First-principles data

Task: estimate the r2SCAN ΔSCF result for an O atom (neighbours Ga at 1.81 Å (which has 3 O), Zn at 2.00 Å (4 O), In at 2.07 Å (6 O); 2.91 Å from the defect) at interstitial H (charge -1; as H on metal; nearest metals Ga at 1.6 Å, Zn at 3.0 Å, In at 3.0 Å, Zn at 3.1 Å and Ga at 3.2 Å) in a-InGaZnO4 cooled at a rate of 270 × 10¹² K/s (remark: not checked against measurements; a learned potential made the glass; usually not the lowest form at this charge; includes a lasting rearrangement of the glass; without the cell's charged background, about 0.2 eV higher per unit of positive charge).
Answer: O 1s BE shift vs. mean O BE of the defect-free film -0.15 eV

Q: What does LDA on r2SCAN+rVV10 geometries give for FE PbTiO3 (tetragonal, P4mm, (001) orientation) between the Ni-terminated faces of two NiAl(001) electrodes shorted together (single-domain TiO2-terminated slab, 17 cation layers thick, CsCl-type NiAl constrained to the slab's in-plane lattice, abrupt contacts) (remark: not checked against measurements; carriers spilled into the film in r2SCAN+rVV10, so barriers and fields reflect a pinned band edge, not the interface)?
A: The internal electric field along the film normal (positive along the polarization) is -2.9 MV/cm.

Q: What does DFT-PBEsol give for rutile TiO2 with 2 Al for Ti and 1 O vacancy in 8 formula units (lowest arrangement found, (101) film clamped to the lattice of IrO2, space group P1, the ideal rutile cell's axes, single domain at 0 K and fixed strain) (remark: the same calculation in r2SCAN+rVV10 missed its lab check; r2SCAN+rVV10 missed a lab check of how strain shifts anatase's soft mode; undoped rutile TiO2 comes out much too soft)?
A: The induced polarization along the film normal at E = 1 MV/cm (softer bias polarity) is 6.11 μC/cm² and the out-of-plane energy storage density at 1 MV/cm (softer polarity) is 3.04 J/cm³.

Task: estimate the transition-state theory on ωB97M-V//r2SCAN+rVV10 result for the reaction Si-H* + HfCl4 → Si-HfCl3* + HCl (ligand exchange on a hydrogen-ended surface) on Si(111), with one H on each top Si atom (1.15 nm² cell) (remark: not checked against measurements).
Answer: log10 of the reaction rate per free site in s⁻¹ from the gas at 1 Torr and 100 °C -22.8, log10 of the reaction rate per free site in s⁻¹ from the gas at 1 Torr and 200 °C -17.7, log10 of the reaction rate per free site in s⁻¹ from the gas at 1 Torr and 300 °C -14.3, log10 of the reaction rate per free site in s⁻¹ from the gas at 1 Torr and 400 °C -11.9, log10 of the surface reaction rate constant in s⁻¹, starting from the adsorbed state, at 100 °C -16.6 and log10 of the surface reaction rate constant in s⁻¹, starting from the adsorbed state, at 200 °C -10.4

Task: estimate the r2SCAN+rVV10 result for P on Se's site in wurtzite CdSe (space group P63mc).
Answer: Bader charge on P for defect charge state q = -1 -0.86 e

Q: What does r2SCAN + T-matrix and Boltzmann transport give for an Ag-on-C substitution (Ag_C) in 3C-SiC (space group F-43m, no. 216) (charge state +3, free-carrier scattering neglected) (remark: this method missed its lab check on dopants that give free carriers; the defect's scattering is probably a little low; rough, as it's largely extrapolated to long waves)?
A: The lattice thermal conductivity at 300 K for a defect concentration of 1 × 10²¹ cm⁻³ is 48.6 W/m-K.

Q: What does r2SCAN+rVV10 give for the coherent Cu/TiN(100) film-substrate system, with Cu strained to the bare substrate (2 atomic layers)?
A: The work function Φ is 4.01 eV, the shortest interfacial bond length to substrate N is 1.95 Å, the net atomic charge from Bader analysis, per first-layer atom is 0.01 e, the magnitude of the Hirshfeld spin moment per top-layer atom is 0.00 μB and the d-band centre of the outermost atomic layer, referenced to the Fermi energy is -2.35 eV.

Q: What does r2SCAN ΔSCF on r2SCAN+rVV10 geometries give for a surface Si atom (bonded to 4 O, and to O of the adsorbate; 1.5 Å below the adsorbate-free surface's top heavy atom) beside intact adsorbed benzaldehyde on dried non-crystalline SiO2 with strained, surface-exposed Si and free OH at an areal density of 1.4 nm⁻² (at a coverage of 0.69/nm²) (remark: its lab check passed, but had no case like this; one small patch, and a learned potential made the glass; the surface is metastable, as it has a lower form; at best metastable, as a reacted form is lower)?
A: The Si 2p3/2 BE (vs. E_vac of the adsorbate-free surface, one-point calibration to experiment) is 109.36 eV, the Si 2p3/2 relative binding energy (substrate line set to zero) is 0.54 eV, the Si 2p3/2 BE shift from the substrate line (initial-state part only) is 0.82 eV and the Si 2p3/2 final-state shift vs. the substrate line is -0.28 eV.

Q: What does DFT (r2SCAN) give for a (110)-oriented surface of TiN (space group Fm-3m, no. 225) (Ti atom 0.19 Å beneath the outermost atom of a slab with a stepped cut, thickness 16.5 Å, in-plane cell 4.23 Å × 5.98 Å) (remark: r2SCAN probably overstates the clean faces' magnetism)?
A: The net Bader charge is 1.80 e and the minimum Ti-N distance is 1.913 Å.

Task: estimate the ωB97X-D3(BJ) result for the gas-phase proton-transfer reaction SiBr4 + HCl → SiBr3Cl + HBr.
Answer: length of the newly formed Si–Cl bond in the first product 2.02 Å, Mayer's bond order for the new silicon-chlorine bond in the first-listed product 1.26, Hirshfeld charge q(Si) in the first product 0.28 e, length of the newly formed H–Br bond in the second product 1.42 Å and H–Br Mayer bond order in the second product (new bond) 0.99

Task: estimate the r2SCAN with HSE06 band edges + a polaron self-interaction correction result for a C-on-Zr substitution (C_Zr) in ordered Hf0.5Zr0.5O2 (space group P21, no. 4) (chemically ordered alloy) (remark: such peaks were too low in GaN).
Answer: emission peak energy for radiative electron capture in charge state +1 3.55 eV

Task: estimate the LAK + Boltzmann transport with a constant relaxation time result for La4C2Cl5 (space group Immm, no. 71) (r2SCAN-relaxed structure, a < b < c) (remark: the same calculation in r2SCAN missed its lab check on Hall coefficients for a constant mean free path; without dispersion, so weakly bound layers or chains may lie too far apart; a component's sign depends on the scattering that is assumed; may not be converged; so anisotropic that a polycrystal's value can lie far from the mean; numerically unsure, as it hardly conducts in one direction).
Answer: ordinary low-field Hall coefficient RH for B ∥ a at 295 K (negative for electrons) -41.5 ×10⁻¹⁰ m³/C, ordinary Hall coefficient R0 at 295 K in a weak field parallel to b (negative for electron-like carriers) -21.2 ×10⁻¹⁰ m³/C, RH (ordinary, B → 0, B ∥ c, T = 295 K, negative if electron-like) -20.4 ×10⁻¹⁰ m³/C and direction-averaged ordinary low-field Hall coefficient RH at 295 K (negative for electrons) -27.7 ×10⁻¹⁰ m³/C

Q: What does DFT-PBEsol give for N migration by the vacancy mechanism in monoclinic ZrO2 (space group P21/c) (path: the lowest for long-range travel along one line, on O's site, paired with a vacancy of O, charge -1) (remark: a rival form or path lies close; not checked against measurements)?
A: The activation volume for migration (positive when the barrier increases with pressure) is -3.4 Å³, the rate of change of the diffusion barrier with equibiaxial tensile strain in the (001) plane is 17 meV/% and the strain derivative of the migration barrier for uniaxial stress along [100] (tensile strain positive) is 15 meV/%.

Task: estimate the PBEsol on HSE06 geometries result for the vacancy-F pair (V_Ge–F_i) in zincblende Si0.5Ge0.5 (an ordered alloy, charge -1, spin 1, about Cs symmetry, nucleus: Si with 4 Ge at 2.40 to 2.42 Å, 2.42 Å from the atom with the most spin, mean of 2 alike, the higher in isotropic coupling's size of 2 such).
Answer: site spin magnetisation (Voronoi-cell integration) 0.052 electrons

Task: estimate the ωB97M-V/SMD//B3LYP-D4 with no outer waters result for the aqueous conversion of [Pb(OH)2(H2O)2] (distorted seesaw, singlet) to [Pb(OH)2(H2O)] (trigonal pyramidal, singlet) (balanced with H2O(l)) (remark: not checked against measurements).
Answer: standard free energy change ΔG° at 25 °C -6.3 kJ/mol

Q: What does harmonic transition-state theory on optB88-vdW//rev-vdW-DF2 give for detachment of CH2 from surface-bound W(CH2), with both CH2 and W staying adsorbed, on W(110) (remark: the same calculation in rev-vdW-DF2 missed its lab check on barriers)?
A: The log10(kf/s⁻¹) at 200 °C is 10.5, the log10(kf/s⁻¹) at 300 °C is 10.9, the log10(kf/s⁻¹) at 400 °C is 11.2 and the log10 of the reverse rate constant in s⁻¹ at 300 °C, per site at unit coverages is 7.5.